First-principles data

InGaZnO$_{4}$ (amorphous), interstitial H (charge 0; as H on metal; nearest metals Zn at 1.8 Å, Zn at 2.7 Å, Ga at 3.0 Å, Ga at 3.3 Å and Ga at 3.3 Å) | LAK on r2SCAN geometries (remark: not checked against measurements; a learned potential made the glass; this form is never the stable one in HSE06) | rms EPR linewidth ΔB$_{rms}$ (whole pattern, In, Ga and H hyperfine structure): 19.8 mT | rms EPR linewidth ΔB$_{rms}$ (whole pattern, In, Ga and H hyperfine structure, top-contributing nucleus left out): 1.8 mT | normalized participation ratio of the spin density (~170-atom cell): 0.026
Ga$_{2}$O$_{3}$ (amorphous), O vacancy holding one H (charge 0; as H on metal; the missing O was bonded to 3 Ga; nearest metals Ga at 1.8 Å, Ga at 1.8 Å, Ga at 1.9 Å, Ga at 3.1 Å and Ga at 3.7 Å) | LAK on r2SCAN geometries (remark: not checked against measurements; a learned potential made the glass; this form is never the stable one in HSE06) | rms EPR linewidth ΔB$_{rms}$ (whole pattern, In, Ga and H hyperfine structure): 101.1 mT | rms EPR linewidth ΔB$_{rms}$ (whole pattern, In, Ga and H hyperfine structure, top-contributing nucleus left out): 9.3 mT | normalized participation ratio of the spin density (~180-atom cell): 0.031
amorphous In-Ga-Zn-O (In:Ga:Zn = 1:2:1), O vacancy holding one H (charge 0; as H on metal; the missing O was bonded to 3 In and 1 Ga; nearest metals Ga at 2.2 Å, In at 2.4 Å, In at 2.5 Å, In at 2.6 Å and Zn at 3.1 Å) | r²SCAN (remark: not checked against measurements; a learned potential made the glass; it may ionize in a larger cell; this form is never the stable one in HSE06) | rms EPR linewidth ΔB$_{rms}$ (whole pattern, In, Ga and H hyperfine structure): 726.5 mT | rms EPR linewidth ΔB$_{rms}$ (whole pattern, In, Ga and H hyperfine structure, top-contributing nucleus left out): 33.0 mT | normalized participation ratio of the spin density (~170-atom cell): 0.033
a-In-Zn-O (cation ratio In:Zn = 1:1), O vacancy (charge +1; the missing O was bonded to 2 In and 1 Zn; nearest metals In at 2.0 Å, Zn at 2.1 Å, In at 2.2 Å, In at 3.1 Å and In at 3.3 Å) | HSE06 on r2SCAN geometries (remark: not checked against measurements; a learned potential made the glass; it may ionize in a larger cell; this form is never the stable one in HSE06) | rms EPR linewidth ΔB$_{rms}$ (whole pattern, In, Ga and H hyperfine structure): 359.1 mT | rms EPR linewidth ΔB$_{rms}$ (whole pattern, In, Ga and H hyperfine structure, top-contributing nucleus left out): 23.9 mT | normalized participation ratio of the spin density (~160-atom cell): 0.038
amorphous In-Ga-Zn-O (In:Ga:Zn = 5:1:6), interstitial H (charge 0; as H on metal; nearest metals Zn at 1.8 Å, Zn at 1.9 Å, In at 2.1 Å, Zn at 2.1 Å and In at 3.2 Å) | LAK on r2SCAN geometries (remark: not checked against measurements; a learned potential made the glass; the structure isn't a minimum in HSE06; this form is never the stable one in HSE06) | rms EPR linewidth ΔB$_{rms}$ (whole pattern, In, Ga and H hyperfine structure): 17.0 mT | rms EPR linewidth ΔB$_{rms}$ (whole pattern, In, Ga and H hyperfine structure, top-contributing nucleus left out): 12.0 mT | normalized participation ratio of the spin density (~160-atom cell): 0.051
amorphous In-Ga-Zn-O (In:Ga:Zn = 1:1:4), interstitial H (charge 0; as H on metal; nearest metals Zn at 1.7 Å, In at 2.0 Å, Zn at 2.7 Å, In at 2.8 Å and Zn at 3.2 Å) | HSE06 on r2SCAN geometries (remark: not checked against measurements; a learned potential made the glass; the structure isn't a minimum in HSE06; this form is never the stable one in HSE06) | rms EPR linewidth ΔB$_{rms}$ (whole pattern, In, Ga and H hyperfine structure): 39.9 mT | rms EPR linewidth ΔB$_{rms}$ (whole pattern, In, Ga and H hyperfine structure, top-contributing nucleus left out): 12.8 mT | normalized participation ratio of the spin density (~160-atom cell): 0.057
a-In-Ga-O (cation ratio In:Ga = 1:5), O vacancy holding one H (charge 0; as H on metal; the missing O was bonded to 3 Ga; nearest metals Ga at 1.8 Å, Ga at 2.1 Å, Ga at 2.3 Å, Ga at 3.2 Å and Ga at 3.3 Å) | HSE06 on r2SCAN geometries (remark: not checked against measurements; a learned potential made the glass; it may ionize in a larger cell; this form is never the stable one in HSE06) | rms EPR linewidth ΔB$_{rms}$ (whole pattern, In, Ga and H hyperfine structure): 309.8 mT | rms EPR linewidth ΔB$_{rms}$ (whole pattern, In, Ga and H hyperfine structure, top-contributing nucleus left out): 28.7 mT | normalized participation ratio of the spin density (~180-atom cell): 0.037
a-Ga-Zn-O (cation ratio Ga:Zn = 1:1), O vacancy holding one H (charge 0; as H on metal; the missing O was bonded to 1 Ga and 2 Zn; nearest metals Zn at 1.5 Å, Zn at 2.1 Å, Ga at 2.7 Å, Ga at 3.0 Å and Ga at 3.4 Å) | LAK on r2SCAN geometries (remark: not checked against measurements; a learned potential made the glass; this form is never the stable one in HSE06) | rms EPR linewidth ΔB$_{rms}$ (whole pattern, In, Ga and H hyperfine structure): 69.4 mT | rms EPR linewidth ΔB$_{rms}$ (whole pattern, In, Ga and H hyperfine structure, top-contributing nucleus left out): 3.0 mT | normalized participation ratio of the spin density (~160-atom cell): 0.041